At the DFT-r2SCAN level, Ga<sub>2</sub>O<sub>3</sub> (R3m) shows a lowest optical phonon at the zone centre (negative if imaginary) of 130.1 cm⁻¹.

According to SevenNet-l3i5 (machine-learned potential), GeSiO<sub>4</sub> (Cmmm) ((001) in-plane biaxial strain of +1.6%) has a lowest optical phonon at the zone centre (negative if imaginary) of 197.6 cm⁻¹.

At the PET-MAD-S 1.6 (machine-learned potential) level, CsScCl<sub>4</sub> (P4<sub>2</sub>/nmc) shows a lowest optical phonon at the zone centre (negative if imaginary) of -41.59 cm⁻¹.

At the PET-OMat-S (machine-learned potential) level, Mg<sub>4</sub>ZrSnSi<sub>2</sub>N<sub>8</sub> (P1) shows a lowest optical phonon at the zone centre (negative if imaginary) of 131.9 cm⁻¹.